| Crystal | Symmetry | Case | Functional | Result |
|---|---|---|---|---|
| CsCl-type CsH | Pm-3m | (110) surface, 10.9 Å film | DFT-PBE | electron affinity 0.8 eV |
| AuAg | - | film with its surfaces parallel to the (11-20) planes, ≈9-Å-thick layer, film plane {110} in the underlying cubic frame, outermost Ag exchanged for Cd | DFT-PBE | D(E) averaged from about 0.2 eV below to about 0.2 eV above EF 0.331 states/eV per atom |
| Sn2Ge2Se5S3 | - | two-dimensional crystal | DFT-PBEsol | calculated band gap 0.4 eV |
| MgCdSn2O6 | R3 | Ag at the Mg position (Ag_Mg), 1/4 substitution | DFT-PBE | total spin magnetic moment of the cell 1 Bohr magnetons; largest single-site spin moment (m_max) 0.409 Bohr magnetons |